At the PBEsol level, CdHg4S3Te2 in Imm2 shows a ΔH_f of -0.20 eV atom⁻¹.

According to r²SCAN, trigonal Li2C2N2TeSe in P3m1, #156 has a reciprocal of the direction-averaged inverse hole effective mass of 1.089 m_0.

According to rev-vdW-DF2, orthorhombic Se in C2221, #20 (+0.5% uniaxial strain along [100]) has a cell length a of 5.411 angstrom, a b-axis lattice constant of 8.893 angstrom, a unit-cell parameter c of 4.717 angstrom, a calculated density of 4.622 g cm⁻³, a mean NN distance of 2.306 angstrom and a d_min(Se–first shell) of 2.306 angstrom. Experimentally, unstrained Se (phase not stated) has a density of 4800 kg/m³ (at STP).

According to SOGGA11, hexagonal Co5Al in P-62m, #189 (at 8 GPa) has an atomic volume of 11.2 A^3/atom.

At the LAK level, NbTaTi2O8 in C222 shows an electronic density of states near the Fermi level (within about 0.4 eV) of 0.379 states/eV per atom, a spin polarisation near the Fermi level of 84.71 % and a max. atomic spin moment m_s of 0.590 Bohr magnetons.

At the WC level, BeTe in F-43m (+2.4% uniaxial strain along [110], other dimensions held) shows an electron effective mass of 0.36 m_0.

At the MACE-MPA-0 (machine-learned potential) level, trigonal CaZn5O6 in P3m1, #156 shows a ΔH_f of -1.75 eV atom⁻¹.

According to HSE03, rhombohedral PdCu2Li2 in R-3m, #166 (on the lattice of PdCu2Zn2) has an electronic density of states near the Fermi level (within about 0.2 eV) of 0.211 states/eV per atom.